PBEsol+DMFT gives Ga7Fe5 (I4mm) (using the Fe5Sn7 cell parameters) a largest lasting magnetic moment of any d shell in the paramagnetic regime of 2.341 Bohr magnetons and a maximum short-time (τ = 0) d-shell moment of 2.638 Bohr magnetons.